First-principles data

Calculations on orthorhombic La3PSe6 (#36) with r2SCAN+rVV10 yield a calculated direct gap E_g^dir of 1.86 eV. Calculations on La2CuZn (Fm-3m) with r²SCAN yield a DOS at the Fermi level of 1.01 per eV per atom. Calculations on Sr3Al2As4 (Pnnm) with HSE06 yield a calculated direct gap E_g^dir of 1.30 eV and a calculated band gap in the presence of spin-orbit coupling of 1.27 eV. With r²SCAN, we obtain for rhombohedral Cd2KAtO6 (#146) an energy offset between the first and second valence bands of 0.00 eV. With r²SCAN, we obtain for monoclinic Ba-Zn-Ga compound Ba2ZnGa2 (#12) an Im ε_inter at ħω = 0.5 eV of 47, an Im ε_inter at ħω = 0.75 eV of 34, an Im ε_inter at ħω = 1 eV of 23, an Im ε_inter at ħω = 1.25 eV of 21, an Im ε_inter at ħω = 1.5 eV of 16 and an Im ε_inter at ħω = 2 eV of 16. With r²SCAN, we obtain for tetragonal TiGeAs (#129) a ρλ product along the least favorable axis of 52.2 ×10⁻¹⁶ Ω m². Calculations on trigonal ZnS (zinc sulfide) (#156) with r²SCAN yield a pressure derivative of the band gap of 59.1 meV/GPa, a calculated ∂E_g/∂(ln V) of -4.64 eV, a calculated derivative of the smallest direct gap with respect to ln V of -4.64 eV and a bulk modulus of 78.5 GPa. In the lab, ZnS (phase not stated) shows a pressure slope of the gap of 65 meV/GPa (direct gap E0). In the lab, ZnS (sphalerite, F-43m) shows a bulk modulus of 77.1 GPa (298 K, adiabatic, from single-crystal constants). With r²SCAN, we obtain for tetragonal Sc-Pd-Al compound Sc5Pd4Al (#123) an unscreened Drude ħω_p of 5.13 eV, an unscreened plasma energy (minimum over polarisation directions) of 4.08 eV, a lowest plasmon excitation energy of 11.34 eV, a plasmonic figure of merit −ε′/ε″ at 633 nm of 0.48, a solar absorptance of an opaque sample of 41 % and a T_lum (film thickness 10 nm) of 45 %.